Within r²SCAN, LiLa2VO6 (space group P-1) (at 600 K) is found to have a 50% thermal conductivity accumulation frequency at 100 nm grain size of 73 cm^-1 and a 90% thermal conductivity accumulation frequency at 100 nm grain size of 394 cm^-1.